{"formula": "atomic Cl adsorbed on fluorinated wurtzite ZnO(0001), with 5.6 bridging F per nm²", "case": "θ = 0.92 nm⁻²", "xc": "r2SCAN+rVV10", "remark": "a self-trapped state could be lower; the gap nearly closes, so it's sensitive to the cell and method; the slab has an unscreened polarization field; a bond of the surface opens", "closest bonding distance of adsorbate Cl to surface Zn [Å]": 2.38}
{"formula": "Cl2/amorphous InGaZnO4 adsorption system with a bare substrate", "case": "adsorbed without dissociation, 0.86/nm²", "xc": "r2SCAN+rVV10", "remark": "partly dissociated, with a bond stretched by over 18%; one small patch, and a learned potential made the glass; at best metastable, as a reacted form is lower in r2SCAN+rVV10", "closest bonding distance of adsorbate Cl to surface Zn [Å]": 2.40, "closest bonding distance of adsorbate Cl to surface O [Å]": 1.96, "largest Cl-Cl bond length change, adsorbed minus free molecule [Å]": 0.378}